DFT results

| Crystal | Symmetry | Case | Method | Result |
|---|---|---|---|---|
| Au3In2 | P-3m1 | (0001) surface, ending in In over Au | r2SCAN meta-GGA | surface relaxation Δz of the outer In atoms (relative to the slab center, outward positive) 0.08 angstrom |
| (011) orthorhombic PbS surface | No. 62 | top layer Pb, then S | r2SCAN+rVV10 | surface relaxation Δz of the outer Pb atoms (relative to the slab center, outward positive) -0.28 angstrom |
| (001) matlockite-type SmOCl surface | - | top layer Cl, then Sm | r2SCAN meta-GGA | surface relaxation Δz of the outer Cl atoms (relative to the slab center, outward positive) 0.08 angstrom |
| (101) tetragonal MgTa2O6 surface | No. 136 | top layer a half-occupied layer of Mg, then O | r2SCAN meta-GGA | surface relaxation Δz of the outer Mg atoms (relative to the slab center, outward positive) -0.30 angstrom |
| Rb2U2O7 | P21/c | (001) surface, ending in half a plane of O over O and O | r2SCAN meta-GGA | surface relaxation Δz of the outer O atoms (relative to the slab center, outward positive) -0.53 angstrom |
| (100) C15 SrAl2 surface | - | top layer a half-occupied layer of Sr, then 2 Al | r2SCAN meta-GGA | surface relaxation Δz of the outer Sr atoms (relative to the slab center, outward positive) 0.07 angstrom |
| (001) chalcopyrite ZnSiSb2 surface | - | top layer a half-occupied layer of Sb, then ZnSi | r2SCAN+rVV10 | surface relaxation Δz of the outer Sb atoms (relative to the slab center, outward positive) 0.16 angstrom |
| (001) monoclinic GaTaO4 surface | No. 12 | top layer O, then O and GaO | r2SCAN meta-GGA | surface relaxation Δz of the outer O atoms (relative to the slab center, outward positive) -0.07 angstrom |
| Ba2ZnB6O12 | P-1 | (-113) surface, ending in O over O and O | r2SCAN meta-GGA | surface relaxation Δz of the outer O atoms (relative to the slab center, outward positive) -0.11 angstrom |
| (001) CrB-type HfAl surface | - | top layer HfAl, then HfAl | r2SCAN meta-GGA | surface relaxation Δz of the outer Hf atoms (relative to the slab center, outward positive) -0.18 angstrom; surface relaxation Δz of the outer Al atoms (relative to the slab center, outward positive) 0.12 angstrom |
| (1-10) triclinic Te2O3F2 surface | No. 2 | top layer O, then O and TeF | r2SCAN+rVV10 | surface relaxation Δz of the outer O atoms (relative to the slab center, outward positive) 0.00 angstrom |
| (100) monoclinic Y2O3 surface | No. 12 | top layer a half-occupied layer of O, then YO | r2SCAN meta-GGA | surface relaxation Δz of the outer O atoms (relative to the slab center, outward positive) -0.34 angstrom |
| (100) tetragonal V2MnRu surface | No. 123 | top layer a half-occupied layer of V, then MnRu | r2SCAN meta-GGA | surface relaxation Δz of the outer V atoms (relative to the slab center, outward positive) -0.08 angstrom |
| (010) LT-ZrMo2O8 surface | - | top layer a half-occupied layer of O, then O, Mo, 2 O, Zr, a half-occupied layer of O and O | r2SCAN meta-GGA | surface relaxation Δz of the outer O atoms (relative to the slab center, outward positive) -0.41 angstrom |
| (100) orthorhombic WP2 surface | - | top layer a half-occupied layer of WP2, then WP2 | r2SCAN meta-GGA | surface relaxation Δz of the outer W atoms (relative to the slab center, outward positive) -0.22 angstrom |
| (11-1) monoclinic Bi2O2Se surface | No. 15 | top layer Se, then BiO | r2SCAN+rVV10 | surface relaxation Δz of the outer Se atoms (relative to the slab center, outward positive) -0.05 angstrom |
| (100) tetragonal AgMn4O8 surface | No. 87 | top layer a half-occupied layer of Ag, then O | r2SCAN meta-GGA | surface relaxation Δz of the outer Ag atoms (relative to the slab center, outward positive) -0.67 angstrom |
| (001) orthorhombic BaIn surface | No. 63 | top layer BaIn, then BaIn | r2SCAN meta-GGA | surface relaxation Δz of the outer Ba atoms (relative to the slab center, outward positive) 0.18 angstrom; surface relaxation Δz of the outer In atoms (relative to the slab center, outward positive) -0.09 angstrom |
| antifluorite Li2Se | Fm-3m | (110) surface, ending in half a plane of Li2Se over Li2Se | r2SCAN meta-GGA | surface relaxation Δz of the outer Li atoms (relative to the slab center, outward positive) -0.12 angstrom; surface relaxation Δz of the outer Se atoms (relative to the slab center, outward positive) -0.03 angstrom |
| (001) monoclinic MgSeO3·2H2O surface | No. 14 | top layer O, then OH | r2SCAN meta-GGA | surface relaxation Δz of the outer O atoms (relative to the slab center, outward positive) -0.37 angstrom |
| BaSiF6 | R-3m | (01-12) surface, ending in half a plane of F over 2 F and BaSi | r2SCAN meta-GGA | surface relaxation Δz of the outer F atoms (relative to the slab center, outward positive) -0.04 angstrom |
| (10-10) trigonal RbScCr2O8 surface | No. 164 | top layer O (out of CrO2), then CrO (out of CrO2) and 2 O | r2SCAN meta-GGA | surface relaxation Δz of the outer O atoms (relative to the slab center, outward positive) -0.11 angstrom |
| (101) tetragonal Heusler Rh2FeSn surface | - | top layer a half-occupied layer of Fe, then Rh | r2SCAN meta-GGA | surface relaxation Δz of the outer Fe atoms (relative to the slab center, outward positive) -0.25 angstrom |
| tetragonal spinel LiZnNbO4 | P4322 | (100) surface, ending in half a plane of Li over 2 O | r2SCAN meta-GGA | surface relaxation Δz of the outer Li atoms (relative to the slab center, outward positive) -0.08 angstrom |
| VO2 | P4/ncc | (001) surface, ending in VO2 over VO2 | r2SCAN+U | surface relaxation Δz of the outer V atoms (relative to the slab center, outward positive) -0.07 angstrom |
| (001) orthorhombic MgB2C2 surface | No. 64 | top layer a half-occupied layer of Mg, then BC3, B6C2 and BC3 | r2SCAN meta-GGA | surface relaxation Δz of the outer Mg atoms (relative to the slab center, outward positive) -0.15 angstrom |
| NpPd3 | Pm-3m | (110) surface, ending in half a plane of Pd over NpPd | r2SCAN meta-GGA | surface relaxation Δz of the outer Pd atoms (relative to the slab center, outward positive) -0.25 angstrom |
| (10-11) Chevrel-phase TlMo6S8 surface | - | top layer a half-occupied layer of Tl, then S | r2SCAN meta-GGA | surface relaxation Δz of the outer Tl atoms (relative to the slab center, outward positive) -0.07 angstrom |
| (001) orthorhombic BaGe2 surface | No. 62 | top layer Ba, then 2 Ge | r2SCAN meta-GGA | surface relaxation Δz of the outer Ba atoms (relative to the slab center, outward positive) -0.21 angstrom |
| (010) orthorhombic ScCoGa2 surface | No. 63 | top layer Sc, then 2 Ga | r2SCAN meta-GGA | surface relaxation Δz of the outer Sc atoms (relative to the slab center, outward positive) -0.31 angstrom |
| (11-20) rhombohedral CdIn4P4S surface | No. 160 | top layer CdIn4P4S, then CdIn4P4S | r2SCAN+rVV10 | surface relaxation Δz of the outer P atoms (relative to the slab center, outward positive) 0.25 angstrom; surface relaxation Δz of the outer In atoms (relative to the slab center, outward positive) -0.43 angstrom; surface relaxation Δz of the outer Cd atoms (relative to the slab center, outward positive) -0.47 angstrom; surface relaxation Δz of the outer S atoms (relative to the slab center, outward positive) 0.04 angstrom |
| YIrO4 | P21/c | (100) surface, ending in O over Y, O and IrO | r2SCAN meta-GGA | surface relaxation Δz of the outer O atoms (relative to the slab center, outward positive) -0.04 angstrom |